compound	symmetry	system	theory	remark	result
tetragonal VNi2Al	P4/mmm	-	PET-OMat-S (machine-learned potential)	-	atomic volume 12.0 Å³/atom
tetragonal Mn2AgAuCu2Al2	P-4m2	-	LDA	doubtful	N(E) within ~0.4 eV of EF 0.373 states/eV per atom; spin polarization near the Fermi level -19.91 %
tetragonal Pt2Pd3	I4/mmm	Li_{Pd} center (next to 8 Pd and 4 Pt), 1/15 substitution	SOGGA	-	N(E) within ~0.4 eV of EF 1.517 states/eV per atom
orthorhombic Cs4TlBi3	Pmm2	neutral Vac_{Tl} center, 32-atom simulation cell	r²SCAN	-	mean outward NN displacement Δr around the defect 0.034 Å; maximum host-atom displacement 0.244 Å
tetragonal La2NiPtPd4B	I4mm	-	r²SCAN	-	N(E) within ~0.4 eV of EF 0.365 states/eV per atom; ΔH_mix relative to La2Pt2Pd4B (I4/mmm) and La2Ni2Pd4B (I4/mmm) 3.557 meV per atom
tetragonal Hf2NiSi2	P4/mbm	neutral Vac_{Si} center, 30-atom simulation cell	r²SCAN	-	mean outward NN displacement Δr around the defect -0.023 Å; maximum host-atom displacement 0.181 Å
rutile-type RuO2	-	Zr_{Ru} center, x_Zr = 12.5%	SCAN	-	N(E) within ~0.4 eV of EF 0.575 states/eV per atom
Cd4Hg2S3Te3	Cm	-	Stillinger-Weber (force field)	-	Hill shear modulus 23.17 GPa; Hill Young's modulus EH 60.37 GPa; isotropic Poisson ratio (VRH) 0.303; speed of sound (longitudinal, polycrystalline) 3.600 km/s; shear sound speed (polycrystalline) 1.914 km/s; Debye temperature derived from elastic moduli 207.0 K
tetragonal Ta5Rh4Pt	P4/mmm	-	r²SCAN	-	N(E) within ~0.2 eV of EF 0.696 states/eV per atom
rhombohedral RhPt3(11-20) surface	R-3m	thickness t = 8.2 Å	GGA-PBEsol	-	N(E) within ~0.2 eV of EF 1.897 states/eV per atom
WIr3	-	thin (100)-oriented layer, ~9 Å thick ({0001} of the parent hexagonal lattice), outermost Ir replaced by Rh	HSE	-	N(E) within ~0.2 eV of EF 0.649 states/eV per atom
monoclinic Mg2HgSe3(010) surface	Cc	thickness t = 6.4 Å	HSE	-	valence band maximum below the vacuum level 6.49 eV
orthorhombic Ba5Ca	Amm2	-	HSE	-	N(E) within ~0.2 eV of EF 1.170 states/eV per atom
InAl3As2Sb2	R3m	neutral Sb-on-In antisite, 32-atom cell	LDA	-	total spin moment ms of the cell 0.000 μ_B; maximum atom-resolved spin moment 0.000 μ_B
rhombohedral Hf2Mn3Ga	R-3m	-	LDA	-	N(E) within ~0.4 eV of EF 1.185 states/eV per atom
Pb3SnSSe3	Pmm2	As substituting for Se (site 2 of 3), 1 in 12	HSE	-	calculated gap between the highest occupied and lowest unoccupied levels 0.000 eV
La2Ir4AsP3	P-4m2	Si substituting for As, 1 in 4	HSE	-	substitution energy -0.58 eV
monoclinic Ba2Cu3AuP8	C2	-	LDA	doubtful: it includes the strain energy of another functional's geometry	E_form -0.28 eV/atom
W5Mo2C7	P-6m2	Zr substituting for W (site 1 of 3), 20% Zr	PBEsol+DMFT	-	largest screened d-shell local moment in the paramagnetic phase 0.000 μ_B; largest equal-time local magnetic moment of any d shell 1.708 μ_B
tetragonal CaLaCo4Ge4	P4/mmm	Sr_{La} center, 1/4 substitution	HSE	-	N(E) within ~0.4 eV of EF 0.280 states/eV per atom
tetragonal Ag2CuAl	P4mm	Sn_{Al} center, 1/8 substitution	r²SCAN	-	lattice parameter along the a axis 3.002 Å; c-axis length 6.852 Å; average nearest-neighbor distance at the 13-coordinate dopant site 2.864 Å; change in cell volume per atom 2.116 %
orthorhombic SiS2	Ibam	Ge substituting for S, 1 in 24	LDA	-	calculated widest band gap in the vicinity of the Fermi level 1.955 eV; calculated gap between the highest occupied and lowest unoccupied levels 1.955 eV
tetragonal TiNb4Mo5(101) surface	P4/mmm	thickness t = 12.5 Å	BEEF-vdW	-	electron work function 3.99 eV
orthorhombic BaCuSnSb(100) surface	Cmcm	thickness t = 11.8 Å	GGA-PBEsol	-	electron work function 3.38 eV
tetragonal LaZnNiGe2(100) surface	I-4m2	thickness t = 4.1 Å	HSE	-	N(E) within ~0.2 eV of EF 0.265 states/eV per atom
monoclinic Al3BAs2P2	Cm	-	GAM	-	relative permittivity εr (electronic contribution, averaged over directions) 9.057; long-wavelength refractive index n∞ averaged over polarisation directions 3.010
tetragonal ScNi2Ge3(101) surface	I4/mmm	thickness t = 7.7 Å	HISS	-	calculated E_gap 0.00 eV
tetragonal Cd5OS4(100) surface	I-4m2	thickness t = 4.1 Å	LDA	doubtful: the cells may differ in a second way, such as a distortion that only some of them made, so their differences needn't come from the stated change	E_vac − E_CBM 4.46 eV
Ta2NbWS8	P3m1	neutral S vacancy (site 8 of 8), 48-atom cell, from the pure elements	BEEF-vdW	doubtful: it includes the strain energy of another functional's geometry	ΔEf 3.47 eV
Cd4HgS4Te	Imm2	-	HISS	-	calculated E_gap 1.41 eV
Mg3Pd3Ga2	Cmcm	(001) surface, 19.6 Å film	GGA-PBEsol	-	electron work function 4.44 eV
tetragonal Ir3Ni(100) surface	I4/mmm	thickness t = 7.5 Å	optPBE-vdW	-	electron work function 5.61 eV